With r2SCAN, we obtain for the 197Au Mössbauer resonance in SrMgAu2Al (I-4m2, #119) a QS(Au) of 1.97 mm/s, an electric field gradient (EFG) Vzz at gold nuclei of 18.4 ×10²¹ V/m² and an asymmetry parameter of the electric field gradient at Au of 0.27.
Calculations on the 197Au Mössbauer resonance in BaLaAuTe2S (Cmcm, #63) with r2SCAN+rVV10 yield a QS(Au) of -0.75 mm/s, an electric field gradient (EFG) Vzz at gold nuclei of -7.02 ×10²¹ V/m² and an asymmetry parameter of the electric field gradient at Au of 0.13.
Calculations on the 197Au Mössbauer resonance in Zr5Co2Au2 (Cmce, #64) with r2SCAN yield a QS(Au) of -2.38 mm/s, an electric field gradient (EFG) Vzz at gold nuclei of -22.1 ×10²¹ V/m² and an asymmetry parameter of the electric field gradient at Au of 0.29.
Calculations on the 193Ir Mössbauer resonance in SrRuIrGe2 (I-4m2, #119) with r2SCAN yield a QS(Ir) of 2.25 mm/s, an electric field gradient (EFG) Vzz at iridium nuclei of 14.6 ×10²¹ V/m² and an asymmetry parameter of the electric field gradient at Ir of 0.00.
With r2SCAN+rVV10, we obtain for the 197Au Mössbauer spectrum of BaAuSb3 (P21/m) a QS(Au) of -0.90 mm/s, an electric field gradient (EFG) Vzz at gold nuclei of -8.20 ×10²¹ V/m² and an asymmetry parameter of the electric field gradient at Au of 0.48.
With r2SCAN, we obtain for the 197Au Mössbauer resonance in BaAuGa2Si (Imm2, #44) a QS(Au) of 1.64 mm/s, an electric field gradient (EFG) Vzz at gold nuclei of 13.5 ×10²¹ V/m² and an asymmetry parameter of the electric field gradient at Au of 0.96.
With r2SCAN, we obtain for the 197Au Mössbauer resonance in MgCuAgAu (P4/nmm, #129) a QS(Au) of -1.08 mm/s, an electric field gradient (EFG) Vzz at gold nuclei of -10.2 ×10²¹ V/m² and an asymmetry parameter of the electric field gradient at Au of 0.00.
Calculations on the 197Au Mössbauer resonance in TiRhAu (Cmcm, #63) with r2SCAN yield a QS(Au) of 1.45 mm/s, an electric field gradient (EFG) Vzz at gold nuclei of 12.3 ×10²¹ V/m² and an asymmetry parameter of the electric field gradient at Au of 0.83.
With r2SCAN, we obtain for the 193Ir Mössbauer spectrum of BaIr2GaAs (I4mm) a QS(Ir) of 1.32 mm/s, an electric field gradient (EFG) Vzz at iridium nuclei of 8.53 ×10²¹ V/m² and an asymmetry parameter of the electric field gradient at Ir of 0.12.
Calculations on the 193Ir Mössbauer resonance in Ta4Ir (I4/m, #87) with r2SCAN yield a QS(Ir) of 3.40 mm/s, an electric field gradient (EFG) Vzz at iridium nuclei of 22.1 ×10²¹ V/m² and an asymmetry parameter of the electric field gradient at Ir of 0.00.
With r2SCAN, we obtain for the 193Ir Mössbauer resonance in HfIrAl5 (P4/mmm, #123) a QS(Ir) of 1.39 mm/s, an electric field gradient (EFG) Vzz at iridium nuclei of 9.00 ×10²¹ V/m² and an asymmetry parameter of the electric field gradient at Ir of 0.00.
Calculations on the 197Au Mössbauer resonance in Ca2AuGa5 (Cmcm, #63) with r2SCAN yield a QS(Au) of 3.45 mm/s, an electric field gradient (EFG) Vzz at gold nuclei of 32.5 ×10²¹ V/m² and an asymmetry parameter of the electric field gradient at Au of 0.08.
Calculations on the 193Ir Mössbauer resonance in Ir4Zn2SnGe (P4/mmm, #123) with r2SCAN yield a QS(Ir) of 1.85 mm/s, an electric field gradient (EFG) Vzz at iridium nuclei of 11.8 ×10²¹ V/m² and an asymmetry parameter of the electric field gradient at Ir of 0.32.
Calculations on the 193Ir Mössbauer resonance in Mg2IrPt9 (P4/mmm, #123) with r2SCAN yield a QS(Ir) of -0.09 mm/s.
With r2SCAN, we obtain for the 197Au Mössbauer resonance in PtAuZn2 (Pmm2, #25) a QS(Au) of -0.43 mm/s, an electric field gradient (EFG) Vzz at gold nuclei of -3.65 ×10²¹ V/m² and an asymmetry parameter of the electric field gradient at Au of 0.83.
Calculations on the 193Ir Mössbauer resonance in Ba3Ir4Si16 (I4/mmm, #139) with r2SCAN yield a QS(Ir) of -1.51 mm/s, an electric field gradient (EFG) Vzz at iridium nuclei of -9.60 ×10²¹ V/m² and an asymmetry parameter of the electric field gradient at Ir of 0.34.
Calculations on the 197Au Mössbauer spectrum of Sc2AuGa (P4/mmm) with r2SCAN yield a QS(Au) of 0.17 mm/s, an electric field gradient (EFG) Vzz at gold nuclei of 1.58 ×10²¹ V/m² and an asymmetry parameter of the electric field gradient at Au of 0.00.
Calculations on the 197Au Mössbauer spectrum of Ba2PdAuBi2 (P-6m2) with r2SCAN+rVV10 yield a QS(Au) of 2.92 mm/s, an electric field gradient (EFG) Vzz at gold nuclei of 27.6 ×10²¹ V/m² and an asymmetry parameter of the electric field gradient at Au of 0.00.
With r2SCAN, we obtain for the 193Ir Mössbauer spectrum of MoNiIr (P21/m) a QS(Ir) of -1.27 mm/s, an electric field gradient (EFG) Vzz at iridium nuclei of -7.68 ×10²¹ V/m² and an asymmetry parameter of the electric field gradient at Ir of 0.65.
Calculations on the 193Ir Mössbauer resonance in CaIr3Ge7 (R-3c, #167) with r2SCAN yield a QS(Ir) of 1.11 mm/s, an electric field gradient (EFG) Vzz at iridium nuclei of 6.76 ×10²¹ V/m² and an asymmetry parameter of the electric field gradient at Ir of 0.65.
Calculations on the 193Ir Mössbauer resonance in Zr2IrZn (P21/m, #11) with r2SCAN yield a QS(Ir) of 4.76 mm/s, an electric field gradient (EFG) Vzz at iridium nuclei of 30.7 ×10²¹ V/m² and an asymmetry parameter of the electric field gradient at Ir of 0.19.
With r2SCAN, we obtain for the 193Ir Mössbauer resonance in La3Mg3Ir2Au (P-62m, #189) a QS(Ir) of 2.66 mm/s, an electric field gradient (EFG) Vzz at iridium nuclei of 17.3 ×10²¹ V/m² and an asymmetry parameter of the electric field gradient at Ir of 0.00.
With r2SCAN, we obtain for the 197Au Mössbauer resonance in TmAuAl (Pnma, #62) a QS(Au) of 1.34 mm/s, an electric field gradient (EFG) Vzz at gold nuclei of 11.6 ×10²¹ V/m² and an asymmetry parameter of the electric field gradient at Au of 0.75.
With r2SCAN, we obtain for the 197Au Mössbauer resonance in MnPtAuZn (I-4m2, #119) a QS(Au) of -1.55 mm/s, an electric field gradient (EFG) Vzz at gold nuclei of -14.5 ×10²¹ V/m² and an asymmetry parameter of the electric field gradient at Au of 0.15.